Crystal  Theory  Remark  Result  expt.
fcc Au(100)/tetragonal BiOBr(001)  r2SCAN+rVV10 with HSE06 band edges  this method failed a lab check: a barrier's change between two metals on one substrate  Schottky barrier Φ_n -0.254 eV; Schottky barrier Φ_p 3.05 eV  -
Zr/SiGe(001) Schottky junction  r2SCAN with HSE06 band edges  -  Schottky barrier Φ_n 0.309 eV; Schottky barrier Φ_p 0.725 eV  -
ML ZrSe2 contacted by MoSi2(110)  r2SCAN+rVV10 with HSE06 band edges  this method failed a lab check: a barrier's change between two contacts, against spectra  Schottky barrier Φ_n 0.304 eV; Schottky barrier Φ_p 0.739 eV  -
fcc Th(110)/hexagonal AlN(11-20), fit 3  r2SCAN+rVV10 with HSE06 band edges  this method failed a lab check: a barrier's change between two metals on one substrate  Schottky barrier Φ_n 2.45 eV; Schottky barrier Φ_p 3.19 eV  -
Pt/AlP(001) Schottky junction  r2SCAN with HSE06 band edges  this method failed a lab check: a barrier's change between two contacts on one III–V crystal; this method failed a lab check: a barrier's change between two nitrides or other such compounds on Si or Ge  Schottky barrier Φ_n 0.960 eV; Schottky barrier Φ_p 1.30 eV  -
Fm-3m Pt(100) on F-43m GaSb(110), fit 2  r2SCAN+rVV10 with HSE06 band edges  this method failed a lab check: a barrier's change between two metals on one substrate  Schottky barrier Φ_n 0.403 eV; Schottky barrier Φ_p 0.211 eV  -
Fe(110)/ZrSiO4(100) stack  r2SCAN+rVV10 with HSE06 band edges  -  Schottky barrier Φ_n 1.93 eV  -
fcc Au(111)/cubic Tl2PtCl6(111)  r2SCAN+rVV10 with HSE06 band edges  this method failed a lab check: a barrier's change between two metals on one substrate  Schottky barrier Φ_n 0.389 eV; Schottky barrier Φ_p 2.17 eV  -
amorphous La0.6Al0.4O1.5/4H-SiC insulator-semiconductor interface  r2SCAN with hybrid band edges  a learned potential made the glass; this method failed a lab check: barrier for electrons  conduction band offset (CBO, La0.6Al0.4O1.5 minus 4H-SiC) 0.584 eV  -
cubic TiN(100)/monoclinic Ga2O3(100)  r2SCAN+rVV10 with HSE06 band edges  this method failed a lab check: a barrier's change between two metals on one substrate  Schottky barrier Φ_n -0.0758 eV; Schottky barrier Φ_p 4.24 eV  TiN on Ga2O3 (β): Schottky barrier for electrons 0.98 eV (single crystal, (-201) face, Richardson plot)
hexagonal NbN(10-10)/orthorhombic SrHfO3(010)  r2SCAN+rVV10 with HSE06 band edges  this method failed a lab check: a barrier's change between two metals on one substrate  Schottky barrier Φ_n 3.17 eV; Schottky barrier Φ_p 2.58 eV  -
hexagonal Zr3Al3C5(0001)/orthorhombic LaInO3(110)  r2SCAN+rVV10 with HSE06 band edges  this method failed a lab check: a barrier's change between two metals on one substrate  Schottky barrier Φ_n 1.82 eV; Schottky barrier Φ_p 2.52 eV  -
ML MoTe2 contacted by Ag(111)  r2SCAN+rVV10 with HSE06 band edges  this method failed a lab check: a barrier's change between two contacts, against spectra  Schottky barrier Φ_n 0.431 eV; Schottky barrier Φ_p 0.945 eV  -
Fe(110) on AlF3(01−12) (rhombohedral trifluoride structure)  r2SCAN+rVV10 with HSE06 band edges  -  Schottky barrier Φ_n 2.54 eV  -
tetragonal WSi2(001)/cubic BaTe(100)  r2SCAN+rVV10 with HSE06 band edges  this method failed a lab check: a barrier's change between two metals on one substrate  Schottky barrier Φ_n 0.770 eV; Schottky barrier Φ_p 1.27 eV  -
fcc Au(111)/cubic Li3Sb(100), fit 4  r2SCAN+rVV10 with HSE06 band edges  this method failed a lab check: a barrier's change between two metals on one substrate  Schottky barrier Φ_n 1.08 eV; Schottky barrier Φ_p -0.0470 eV  -